Calculated properties

According to r2SCAN meta-GGA, orthorhombic NiK<sub>2</sub>P<sub>2</sub> in Cmcm has a ΔE<sub>f</sub> of -0.6 eV atom⁻¹.
According to r2SCAN meta-GGA, trigonal Cr<sub>2</sub>NaO<sub>3</sub> in P-3m1 has a ΔE<sub>f</sub> of -2.0 eV atom⁻¹.
At the r²SCAN+rVV10 level, rhombohedral CuAgF<sub>6</sub> in R-3 shows a ΔE<sub>f</sub> of -1.4 eV atom⁻¹.
At the r2SCAN meta-GGA level, trigonal Pd<sub>3</sub>Mn<sub>2</sub>As in P-3m1 shows a ΔE<sub>f</sub> of -0.4 eV atom⁻¹.
At the DFT (PBE) level, hexagonal U<sub>5</sub>Sb<sub>3</sub>Te in P6<sub>3</sub>/mcm shows a ΔE<sub>f</sub> of -0.2 eV atom⁻¹.
According to r2SCAN meta-GGA, cubic PtZr<sub>3</sub> in Pm-3n has a ΔE<sub>f</sub> of -0.6 eV atom⁻¹.
At the r2SCAN meta-GGA level, monoclinic Y<sub>2</sub>CeO<sub>5</sub> in Cm shows a ΔE<sub>f</sub> of -3.7 eV atom⁻¹.
At the DFT (PBE) level, Sc2RuB6 in Cmmm shows a ΔE<sub>f</sub> of -0.8 eV atom⁻¹.